Calculations on Hf on La's site next to Si on La's site in hexagonal La2O3 (P-3m1) with DFT-r2SCAN (remark: the host may rearrange around Hf_La–Si_La(0)) yield a transition level (+2/0) above Ev of 3.70 eV.
With DFT-HSE06, we obtain for a missing Cu atom in CuNbO₃ (C2/m) (Wyckoff position 4g (0, 0.15, 0)) (remark: further charges may be stable) an acceptor level (0/-1) above Ev of 0.46 eV and an acceptor level (0/-1) below Ec of 1.75 eV.
Calculations on Li at the Hg position in ordered Hg₀.₂₅Cd₀.₇₅Se (P4̄3m) with r²SCAN+rVV10 with HSE06 band edges yield an acceptor level (0/-1) above Ev of 0.05 eV and an acceptor level (0/-1) below Ec of 1.02 eV.
Calculations on interstitial H in Cu2MoO4 (Fddd) with r²SCAN with HSE06 band edges yield a donor level (+1/0) above Ev of 1.08 eV, a donor level (+1/0) below Ec of 1.46 eV, an acceptor level (0/-1) above Ev of 1.14 eV and an acceptor level (0/-1) below Ec of 1.40 eV.